Calculated properties

DFT (PBEsol) run on BiSbSeTe2, neutral antisite Se on the Te sublattice (site 1 of 4) in a sheet, 20 atoms per supercell (remark: doubtful) finished: CBM depth below vacuum = 4.78 eV
r2SCAN+SOC run on trigonal yttrium aluminum silicide (YAlSi2) (space group P-3m1, #164) finished: near-Fermi-level density of states (DOS, window half-width ≈ 0.2 eV) = 0.271 states/eV per atom
HSE06 hybrid DFT run on tetragonal Fe-Ir compound Fe7Ir (space group I4/mmm, #139), (100) surface plane, 10.1 Å slab finished: near-Fermi-level density of states (DOS, window half-width ≈ 0.2 eV) = 0.378 states/eV per atom, DOS spin polarization near EF = -39.43 %, maximum spin magnetic moment on a single atom = 3.344 μ_B
HSE06 hybrid DFT run on delta-Sb2Te, substitutional P on the Sb site (site 2 of 3), site fraction 1/24 finished: near-Fermi-level density of states (DOS, window half-width ≈ 0.4 eV) = 0.100 states/eV per atom